First-principles data

Task: estimate the r2SCAN+D3(BJ) result for a neutral Pt vacancy (VPt) in PtZn$_{3}$ (#221) (cell size N$_{atoms}$ = 32).
Answer: density of states within about 0.4 eV of the Fermi level 0.290 states/eV per atom

Q: What does r2SCAN give for a (101) surface slab of LaSc$_{5}$Zn$_{4}$ (~10 Å thick, indexed on the ordered crystal's axes, outermost Sc replaced by Hf)?
A: The work function is 3.70 eV.